DFT results

At the r2SCAN+rVV10 level, Ag₂VSe₄ (P4̄2m) shows an average volume per atom of 27.0 Å^3/atom.

At the r2SCAN meta-GGA level, NiPd₁₄Ag (Amm2) shows an average volume per atom of 14.9 Å^3/atom.

At the r2SCAN meta-GGA level, ZnGa (Cmcm) shows an average volume per atom of 16.0 Å^3/atom.

According to r2SCAN meta-GGA, Cr₄Mn₂Ga₃N₃ (C2/c) has an average volume per atom of 11.8 Å^3/atom.

According to r2SCAN meta-GGA, NaInCr₄S₈ (F4̄3m) has an average volume per atom of 19.7 Å^3/atom.

At the r2SCAN meta-GGA level, ScCoAl (Amm2) shows an average volume per atom of 15.6 Å^3/atom.

At the r2SCAN+rVV10 level, C₂₂H₁₈Cu₄I₄N₄S₂ (P1̄) shows an average volume per atom of 12.8 Å^3/atom.

At the r2SCAN+rVV10 level, Tl₃CrSe₃ (P2₁/m) shows an average volume per atom of 26.5 Å^3/atom.